formula  space group  method  result
In2 O6 Sn1 Sr1  R3, rhombohedral  r²SCAN + spin-orbit coupling  valence-band spin splitting 11 meV; spin splitting of the conduction band 0.00 meV
Te6 V2 W1  C2/m, monoclinic  r²SCAN+rVV10  bulk modulus B0 30 GPa
Cd1 Li1 Te2 Tl1  C2/m, monoclinic  r²SCAN + spin-orbit coupling  valence-band spin splitting 0.00 meV; linear-in-k valence-band spin-splitting parameter 0.00 eV Å; spin splitting of the conduction band 0.00 meV; CB spin-splitting coefficient α 0.00 eV Å
Cu4 In1 Zn1  F-43m, cubic  DFT-r2SCAN  reflectivity at 450 nm 67 %; reflectivity at 550 nm 63 %; reflectivity at 633 nm 70 %; reflectivity at 650 nm 71 %
I4 Pu1 Ti1  C2/m, monoclinic  r²SCAN+U+rVV10  density of states at the Fermi level with spin-orbit coupling 0.69 per eV per atom
Ba1 Ca1 F7 Ti1  P21/c, monoclinic  r²SCAN+U  E_form -4.01 eV atom⁻¹
CuGaF6  C2/m  r²SCAN+rVV10 shifted to the HSE06 gap  refractive index along the b axis at 589 nm 1.63; principal index of refraction at λ = 589 nm with vibration direction 37° from c 1.71; n(589 nm) at 51° from the a axis 1.80
Ge2 Pt1 Rb1  Cmcm, orthorhombic  DFT-r2SCAN  4p orbital population per Ge atom (occupied states) 2.7; centroid of the occupied Ge 4p PDOS (EF = 0) -3.03 eV
C24H36N10Ni  P-1, triclinic  r²SCAN+rVV10  me* 7.40 m_e
Rh2 Sn1 Zn1  P4/mmm, tetragonal  DFT-r2SCAN  mean Bader charge on rhodium atoms -0.64 e; mean Bader charge on zinc atoms 0.51 e; mean Bader charge on tin atoms 0.76 e
(H3O)Ga(H5O2)F5·2H2O  Pc  r²SCAN+rVV10  1s orbital population per H atom (occupied states) 0.4; hydrogen 1s band centre (filled states only, valence band top at zero) -6.17 eV; 2p orbital population per F atom (occupied states) 5.6; fluorine 2p band centre (filled states only, valence band top at zero) -1.92 eV
La2MgCoAl  P4/mmm  DFT-r2SCAN  volume-normalized absorption cross section of a small nanosphere in water (400–700 nm) 22 μm²/μm³; volume-normalized absorption cross section of a small nanosphere in water (700–1350 nm) 5.1 μm²/μm³
La4PdGe  Pmmn  DFT-r2SCAN  principal EFG component Vzz at the Pd site -15.6 ×10²¹ V/m²; electric field gradient asymmetry η at the palladium nucleus 0.57; size of the Pd NMR quadrupolar coupling CQ 249 MHz; highest ν_NQR(Pd) 70.6 MHz; principal EFG component Vzz at the Ge site 3.86 ×10²¹ V/m²; electric field gradient asymmetry η at the germanium nucleus 0.82
Au2 Ca1 F12  C2, monoclinic  r²SCAN+rVV10  mh at 7° to [100] 5.8 m_e; hole effective mass mh* at 7° from the (001) normal 18 m_e; hole effective mass along the b axis 21 m_e
Ag1 F6 P1 Se3  C2/m, monoclinic  r²SCAN+rVV10  m*e (∥ layers) 2.6 m_e; density of states effective mass for electrons 2.7 m_e; 300 K effective density of conduction-band states NC 1.1e+20 per cm³; energy separation to the next conduction band 0.16 eV; effective mass of a hole (m*h) 3.2 m_e; intralayer hole effective mass 2.6 m_e
Ni4 Pt1 V1  F-43m, cubic  DFT-r2SCAN  3d orbital population per V atom (occupied states) 3.9; centroid of the occupied V 3d PDOS (EF = 0) -2.22 eV; 3d orbital population per Ni atom (occupied states) 8.8; centroid of the occupied Ni 3d PDOS (EF = 0) -2.24 eV; 5d orbital population per Pt atom (occupied states) 9.0; centroid of the occupied Pt 5d PDOS (EF = 0) -3.74 eV